## tetragonal Rh$_{5}$Cu [P4/mmm]
GGA-PBEsol results
formation enthalpy: 0.04 eV atom⁻¹